First-principles data

compound & system & theory & remark & result \\
\hline
aqueous cleavage of the Si-O bond of SiF3-OSO2OH (a cluster model of SiO2 in sulfuric acid) by H3PO4 & 3 additional explicit water molecules, 1 M etchant, associative mechanism & PBE0-D3(BJ)/SMD//B3LYP-D4 & this method missed its lab check; the change with temperature is unreliable & log10 of the pseudo-first-order Eyring rate constant per bond in s⁻¹ at 80 °C and 1 mol/L etchant 7.6; log10 of the pseudo-first-order Eyring rate constant per bond in s⁻¹ at 160 °C and 1 mol/L etchant 8.8 \\
gaseous MnBr(CO)2 & name: bromodicarbonylmanganese & ωB97X-D3(BJ) & - & zero-point energy correction 0.410 eV; lowest harmonic vibrational frequency 45 cm^-1; highest harmonic frequency 2198 cm^-1 \\